## aniline adsorbed on α-cristobalite SiO2(101) with 4.9 single silanols per nm², not dissociated, surface concentration 0.61E14 cm-2
RPA@PBEsol//r2SCAN+rVV10 results
remark: the same calculation in CCSD(T)-corrected RPA+rSE missed its lab check
E<sub>slab</sub>+ads − E<sub>slab</sub> − E<sub>ads</sub>,free: -0.70 eV